Within DFT (PBEsol), a neutral Mo vacancy (next to 4 Mo and 4 W) in W2Mo5 (I4/mmm) (35-atom cell, W-rich) is found to have a formation energy of 3.32 eV.
A neutral Ge vacancy (V_{Ge}) in Li2MgGeTe4 (I-4) (32-atom simulation cell, with respect to the elemental phases) was studied in AM05 (remark: doubtful: it includes the strain energy of another functional's geometry), where its formation energy equals 2.56 eV.
Within DFT (PBEsol), a neutral P interstitial in Zr4GaPN2 (P-6m2) (32-atom cell, from the pure elements) (remark: doubtful: a reported test of magnetic order or of stability may not show what is said of it) is found to have a formation energy of -0.41 eV.
A neutral Ag vacancy (site 2 of 4) in Ag5Cu3 (Cm) (32-atom cell, Cu-rich) was studied in hybrid DFT (HSE06) (remark: doubtful: it includes the strain energy of another functional's geometry), where its formation energy equals 0.91 eV.
Within DFT (r2SCAN), a neutral Ba vacancy in BaMg4Pd (Pmma) (24-atom cell, from the pure elements) is found to have a formation energy of 2.14 eV.
A neutral Bi self-interstitial (Bi_{i}) in PtPd9Bi2 (P4/mmm) (24-atom simulation cell, with respect to the elemental phases) was studied in r²SCAN+SOC (remark: doubtful: it includes the strain energy of another functional's geometry), where its formation energy equals 3.19 eV.
Within PET-OMat-S (machine-learned potential), neutral antisite P on the Ga sublattice (P_{Ga}) in GaAlB2P4 (Cm) (32-atom simulation cell, with respect to the elemental phases) is found to have a formation energy of 1.89 eV.
A neutral Ta vacancy (V_{Ta}) (8-fold site) in Ta8Cr (I4/mmm) (27-atom supercell, Ta-rich conditions) was studied in r²SCAN+rVV10+SOC, where its formation energy equals 3.03 eV.
Within r²SCAN+SOC, neutral antisite Ag on the Hf sublattice (Ag_{Hf}) in HfPt6Ag (P4/mmm) (32-atom simulation cell, with respect to the elemental phases) (remark: doubtful: it includes the strain energy of another functional's geometry) is found to have a formation energy of 4.89 eV.
Within hybrid DFT (HSE06), a neutral Sc vacancy (V_{Sc}) (site 2 of 2) in Sc3PdAg3O8 (C2/m) (30-atom simulation cell, with respect to the elemental phases) (remark: doubtful: it includes the strain energy of another functional's geometry) is found to have a formation energy of 13.39 eV.
A neutral Si vacancy (site 5 of 9) in Sn2GeSi9 (Pmm2) (48-atom cell, from the pure elements) was studied in MS-PBEl (remark: doubtful: it includes the strain energy of another functional's geometry), where its formation energy equals 3.35 eV.
Within hybrid DFT (HSE06), neutral antisite W on the Ti sublattice (W_{Ti}) (site 2 of 2) in Ti2TaW2N5 (P3m1) (40-atom simulation cell, with respect to the elemental phases) (remark: doubtful: it includes the strain energy of another functional's geometry) is found to have a formation energy of 1.57 eV.
Within MACE-MPA-0+D3(BJ) (machine-learned potential), a neutral sodium-on-scandium antisite in cubic Cs2NaScH6 (Fm-3m) (40-atom cell, chemical potentials of the pure elements) is found to have a formation energy of 3.77 eV.
Neutral antisite S on the Au sublattice (S_{Au}) in AuHS (Aem2) (48-atom simulation cell, with respect to the elemental phases) was studied in DFT (LDA) (remark: doubtful: it includes the strain energy of another functional's geometry), where its formation energy equals 1.11 eV.
Within DFT (r2SCAN), a neutral Ag vacancy (V_{Ag}) (14-fold site) in BaAg6P2 (P4/mmm) (36-atom simulation cell, with respect to the elemental phases) is found to have a formation energy of 0.92 eV.
Within SG4, a neutral N vacancy (V_{N}) (next to 2 Al, 2 In and 2 Sc) in Sc4In2AlN7 (C2/m) (42-atom simulation cell, with respect to the elemental phases) is found to have a formation energy of 2.24 eV.
A neutral Ag vacancy (V_{Ag}) (site 2 of 3) in CaAg6Al6 (C2/m) (26-atom simulation cell, with respect to the elemental phases) was studied in optB88-vdW (remark: doubtful: it includes the strain energy of another functional's geometry), where its formation energy equals 0.71 eV.
A neutral Sr vacancy (V_{Sr}) (site 2 of 2) in Sr3GeSe4 (Pmn21) (32-atom simulation cell, with respect to the elemental phases) was studied in DFT (r2SCAN), where its formation energy equals 5.91 eV.
A neutral Ti vacancy (site 1 of 3) in Ti2Se3 (P-31c) (40-atom cell, Ti-rich) was studied in DFT (PBEsol), where its formation energy equals 2.79 eV.
A neutral N vacancy (V_{N}) (site 3 of 4) in Zr5Ti3N4 (Pmm2) (36-atom simulation cell, with respect to the elemental phases) was studied in hybrid DFT (HSE06) (remark: doubtful: it includes the strain energy of another functional's geometry), where its formation energy equals 4.24 eV.
Within mBEEF, neutral interstitial N (N_{i}) in MgSc2Zn (P4mm) (32-atom simulation cell, with respect to the elemental phases) (remark: doubtful: it includes the strain energy of another functional's geometry) is found to have a formation energy of -3.45 eV.
Within DFT (r2SCAN), a neutral Si vacancy (next to 5 Si, 1 Ti and 4 V) in TiV2Si6 (C222) (36-atom cell, from the pure elements) is found to have a formation energy of 2.66 eV.
Neutral antisite Al on the Sb sublattice (Al_{Sb}) (site 2 of 2) in Al5As3Sb2 (R3m) (40-atom simulation cell, with respect to the elemental phases) was studied in optB86b-vdW (remark: doubtful: it includes the strain energy of another functional's geometry), where its formation energy equals 1.76 eV.
Within SevenNet-l3i5 (machine-learned potential), a neutral Rh vacancy (V_{Rh}) in RhNiCu2 (R-3m) (36-atom simulation cell, with respect to the elemental phases) is found to have a formation energy of 1.24 eV.